At the SCAN+rVV10 level, GaAsAl4N2P4 (Cm) (remark: doubtful: it includes the strain energy of another functional's geometry) shows an E_form of -0.58 eV atom⁻¹.
According to MACE-MPA-0 (machine-learned potential), NiPt2Ta (I-4m2) has an E_form of -0.60 eV atom⁻¹.